DFT results

Calculations on the etch step *Al + *OH + HBr(g) → *Al-Br + H2O(g) (HBr turning OH into H2O; once the site has reacted with 1 HBr) on bare α-Al2O3(0001) (1.37 nm² cell) with transition-state theory on rev-vdW-DF2//r2SCAN+rVV10 (remark: not checked against measurements; the barrier may be largely the molecule's release from another site; the products lie above the transition state) yield a log10 of the rate of crossing the barrier in s⁻¹ (from the gas at 1 Torr, per free site, 600 °C) of 4.2, a log10 of the rate constant of crossing the barrier in s⁻¹ (from the adsorbed state, 25 °C) of 3.1, a log10 of the rate constant of crossing the barrier in s⁻¹ (from the adsorbed state, 250 °C) of 7.2 and a log10 of the rate constant of crossing the barrier in s⁻¹ (from the adsorbed state, 600 °C) of 9.4. Calculations on the elementary step CHC* → CH* + C* on HfN(100) with mixed Hf/N termination with RPBE//rev-vdW-DF2 (remark: the program warned about an electronic state) yield an activation barrier from the adsorbed reactant of 2.94 eV. With r²SCAN, we obtain for Nb on Hf's site in HfO2 (P42/nmc) (remark: the spin is unsure) a unpaired electrons (charge +1) of 0.0, a unpaired electrons (charge 0) of 1, a unpaired electrons (charge -1) of 2, a local moment on the Nb atom (charge 0, in its PAW sphere) of 0.78 μB and a local moment on the Nb atom (charge -1, in its PAW sphere) of 1.53 μB. Calculations on the surface dissociation step AlH$_{3}$F* + * → AlH$_{2}$F* + H* on Al/Ir-terminated IrAl(110) with harmonic transition-state theory on rev-vdW-DF2 (remark: this method missed its lab check on barriers; the barrier may be too low, as DFT didn't follow the whole path) yield a log10 of the forward rate constant in s⁻¹ (200 °C) of 11.7, a log10 of the forward rate constant in s⁻¹ (300 °C) of 12.0 and a log10 of the forward rate constant in s⁻¹ (400 °C) of 12.2. With r2SCAN+rVV10, we obtain for polar Pca2₁ ZrO$_{2}$ containing Ca on 3.12% of cation sites together with compensating O-site vacancies on 1.56% of O sites (epitaxial constraint: polar phase (001), biaxial strain -2%, orientation of lowest energy for this phase, 1 SQS, Zr$_{31}$CaO$_{63}$) (remark: not checked against measurements) a shortest edge of the pseudocubic cell of 4.963 Å, a middle edge of the pseudocubic cell of 5.167 Å and a longest edge of the pseudocubic cell of 5.296 Å. With DD-PBE0, we obtain for interstitial O in amorphous Ga-Zn oxide (Ga:Zn = 5:1) (at a site where it rests at charge 0 as a peroxide ion, with O bonded to Ga at 1.89 Å, and O bonded to Ga at 1.93 Å, Ga at 1.96 Å) (remark: a learned potential made the glass; not checked against measurements, and a related check on crystals missed; a single hole may be bound too weakly; one site in one model) an effective correlation energy U of -1.16 eV. With ωB97M-V//ωB97X-D3(BJ), we obtain for gaseous TiCl3(NEtMe) (name: trichloro(ethylmethylamido)titanium) a N 2p share of the orbital emptied by vertical ionization of 56 %, a Ti 3d share of the orbital emptied by vertical ionization of 12 %, a Cl 3p share of the orbital emptied by vertical ionization of 11 %, a H 1s share of the orbital emptied by vertical ionization of 11 %, a C 2p share of the orbital emptied by vertical ionization of 7 % and a root-mean-square radius of the orbital emptied by vertical ionization of 1.8 Å. With ωB97M-V/SMD//B3LYP-D4 with no outer waters, we obtain for the dication [Al(C$_{2}$H$_{5}$NO$_{2}$)(OH)(H$_{2}$O)$_{4}$]²⁺ in water (octahedral, singlet, ligand bound by 1 carboxyl O, protonated at amine N; ligand, in any protonation state: glycinate) a Wiberg bond order from Al to the ligand's carboxyl O of 0.41, a Wiberg bond order from Al to hydroxide of 0.59, a lowest Wiberg bond order from Al to water of 0.33 and a highest Wiberg bond order from Al to water of 0.36. With PBEsol, we obtain for polar orthorhombic (Pca21) Hf$_{0.5}$Zr$_{0.5}$O$_{2}$ with Al on 12.5% of the cation sites and W on 6.25% of the cation sites (fully relaxed (zero stress), one Hf$_{13}$Zr$_{13}$Al$_{4}$W$_{2}$O$_{64}$ SQS realization, single ferroelectric domain, Voigt axes 1 ∥ long lattice vector and 3 ∥ P counted from fluorite) (remark: not checked against measurements) a piezoelectric constant e33 of -2.08 C/m², a piezoelectric constant e31 of -3.08 C/m², a piezoelectric constant e32 of -2.21 C/m², a piezoelectric constant e15 of -0.62 C/m² and a piezoelectric constant e24 of 0.73 C/m². Calculations on gaseous GeCpMe3 (name: (cyclopentadienyl)trimethylgermane) with ωB97M-V without VV10//ωB97X-D3(BJ) yield a dipole moment of 1.16 D. Calculations on the etch step (*Si)GeH(OH)2 → *Si(OH) + GeH(OH)(g) (GeH(OH) leaving) on Si(111) surface with each topmost Si atom bonded to one H atom (periodic slab with a lateral area of 1.15 nm²) with HSE06-D3(BJ)//r2SCAN+rVV10 (remark: r2SCAN+rVV10 missed its lab check on barriers) yield an activation barrier of 1.26 eV and an overall barrier (largest rise from any state to a later one, desorption included) of 1.31 eV. With PBEsol with spin–orbit coupling + Landauer transport, we obtain for the bcc W(110) / 3.5 H atoms per nm² / bcc W(110) junction (listed from the bottom up, close-packed rows parallel) (remark: the same calculation in r2SCAN missed its lab check on sharp joins of pure metals; an idealized interface) a specific resistance of 0.225 fΩ m², a mean electron reflection probability of 14.5 % and a Landauer conductance per area of 0.6411 ×10¹⁵ S/m². With optB88-vdW//rev-vdW-DF2, we obtain for the reaction SiCl2OCH(CH2N(CH3)2)(CH3)* → dmap* + SiCl2* on Ni/Si-terminated NiSi(010) (axes b < a < c) (dmap: 1-dimethylamino-2-propoxide) (remark: not checked against measurements; the surface itself rearranges) a reaction energy (each species adsorbed separately) of -0.29 eV. With r2SCAN+rVV10, we obtain for the reaction Ru(acac)2(CO)2 → Ru(acac)2(CO)* + CO (Ru(acac)2(CO)2 = bis(acetylacetonato)dicarbonylruthenium) on amorphous SiO$_{2}$ surface with an OH density of 4.1 nm⁻² (lateral cell area: 1.45 nm²) (remark: one patch of a glass that a learned potential made; the slab has a lower form) a Bader charge of the reacting O atom at the transition state of -1.50 e, a Bader charge of the reacting Ru atom at the transition state of 1.37 e and a Bader charge of the reacting C atom at the transition state of 1.17 e. Calculations on Al-substituting Si at the [001] symmetric tilt Σ5 (310) grain boundary in CsCl-type NiAl (solute at its minimum-energy site, area per solute 0.78 nm²) with r²SCAN yield a shortest Si-Ni distance from the solute of 2.31 Å, a shortest Si-Al distance from the solute of 2.50 Å and a Voronoi volume of the Si solute of 12.1 Å³. Calculations on substitutional Co solute on the Ag site at a coherent (111) twin boundary in Ag (Fm$\bar{3}$m) with r²SCAN (remark: this method missed its lab check; an electronic state is unsure) yield a change in the fault energy per 1% of sites (estimated for a dilute random solution) of 1.9 mJ/m². With PBEsol on r2SCAN+rVV10 geometries, we obtain for perovskite-structured SrSnO$_{3}$ (film orientation: (111), biaxial strain: -2%, SG: P21/c, axes: pseudocubic, a ≤ b ≤ c) (remark: not checked against measurements) a mean Born effective charge of O along a of -2.26 e, a mean Born effective charge of O along b of -2.27 e and a mean Born effective charge of O along c of -2.27 e. Calculations on a Ga atom (neighbours O at 1.82, 1.83, 1.90 and 1.91 Å; nearest metal Zn at 2.70 Å; 5.14 Å from the defect) at an O vacancy (charge +1; the missing O was bonded to 1 In and 2 Zn; nearest metals In at 2.0 Å, Zn at 2.5 Å, Zn at 2.9 Å, Zn at 2.9 Å and Zn at 3.0 Å) in amorphous phase of In-Ga-Zn-O with 1:3:6 cation stoichiometry with HSE06 on r2SCAN geometries (remark: not checked against measurements; a learned potential made the glass; it may ionize in a larger cell; this method's Ga and In couplings were 30 to 70% too small in two measured radicals; the isotropic part lacks core polarization; this form is never the stable one in HSE06) yield an isotropic ⁶⁹Ga hyperfine coupling of 46.5 MHz, a principal ⁶⁹Ga hyperfine value (smallest in size) of 44.4 MHz, a principal ⁶⁹Ga hyperfine value (middle in size) of 44.7 MHz and a principal ⁶⁹Ga hyperfine value (largest in size) of 50.2 MHz. Calculations on an O atom (bonded to 2 In and 2 Ga; 2.61 Å from the defect) at an O vacancy holding one H (charge +1; as H on metal; the missing O was bonded to 3 In and 1 Ga; nearest metals In at 1.9 Å, In at 2.5 Å, In at 2.6 Å, Ga at 2.7 Å and Zn at 3.0 Å) in amorphous phase of In-Ga-Zn-O with 1:2:1 cation stoichiometry with HSE06 on r2SCAN geometries (remark: such values missed their lab check; a learned potential made the glass; includes a lasting rearrangement of the glass) yield a quadrupole coupling C_Q of ¹⁷O of -1.24 MHz. With HSE06 on r2SCAN+rVV10 geometries, we obtain for polar orthorhombic (Pca21) Hf$_{0.5}$Zr$_{0.5}$O$_{2}$ with Gd on 12.5% of the cation sites and Ta on 12.5% of the cation sites (σ = 0, one Hf$_{12}$Zr$_{12}$Gd$_{4}$Ta$_{4}$O$_{64}$ SQS supercell, coherent polarization reversal with polar/spacer layer exchange) (remark: not checked against measurements; may be too low, as this method's own top may lie elsewhere; another path to the same state is lower) a switching barrier of 22.9 meV per formula unit. With ωB97M-V//ωB97X-D3(BJ), we obtain for the dissociative attachment of a free electron to TaI$_{3}$ (gas phase, products TaI$_{2}$⁻ and I) (remark: not checked against measurements; includes a large, rough spin-orbit shift; a ground state's spin is unsure) a thermochemical threshold energy at 0 K of 1.26 eV. Calculations on an Al atom (bonded to 3 C, and to O of the surface) of intact adsorbed AlMe3 on hydroxylated MgO(111) surface with 13.1 bridging OH groups per nm² (θ = 1.09 nm⁻²) with PBEsol ΔSCF on r2SCAN+rVV10 geometries (remark: its lab check passed, but had no case like this; its calibration, in a metal, may not carry over) yield a core-level Al 2p3/2 binding energy (from the vacuum level of the adsorbate-free surface, calibrated to one measured line) of 75.47 eV. Calculations on a C atom (in C2H5S; bonded to 2 H, C and S) of reacted EtSH (split into C2H5S (on Zn) and H (on O)) on bare amorphous InGaZnO$_{4}$ substrate (θ = 0.86 nm⁻²) with r2SCAN ΔSCF on r2SCAN+rVV10 geometries (remark: its lab check passed, but had no case like this; one small patch, and a learned potential made the glass; other products may be lower) yield a core-level C 1s binding energy (from the vacuum level of the adsorbate-free surface, calibrated to one measured line) of 291.10 eV. Calculations on the gas-phase reaction CF2O → CFO + F with ωB97M-V//PBE0-D3(BJ) yield a reaction enthalpy at 298 K of 511.7 kJ/mol.